Calculated properties

* monoclinic Ba2ZnBiP (space group P21/m): r2SCAN+rVV10 vibrational free energy (50 K) 20 meV/atom, vibrational free energy (100 K) 12 meV/atom, vibrational free energy (200 K) -17 meV/atom, vibrational free energy (298 K) -58 meV/atom, vibrational free energy (600 K) -228 meV/atom, vibrational free energy (1000 K) -513 meV/atom
* cubic TiCoBi (space group F-43m), mobile electrons: HSE06+SOC Seebeck coefficient at 900 K (doping 1e+18 per cm³) -516 μV/K, Seebeck coefficient at 900 K (doping 1e+19 per cm³) -571 μV/K, Seebeck coefficient at 900 K (doping 1e+20 per cm³) -378 μV/K, Seebeck coefficient at 900 K (doping 1e+21 per cm³) -188 μV/K
* powellite (calcium molybdenum oxide): r2SCAN band edge's slope at 300 K (conduction edge at a fixed lattice) -0.44 meV/K, band edge's zero point shift (conduction edge at a fixed lattice) -331 meV, band edge's shift at 300 K (conduction edge at a fixed lattice) -398 meV
* hexagonal SrIn2P2 (space group P63/mmc): HSE06+SOC undoped conductivity over relaxation time (600 K) 9.6e-05 ×10¹⁸ per Ω m s, undoped conductivity over relaxation time (900 K) 0.0060 ×10¹⁸ per Ω m s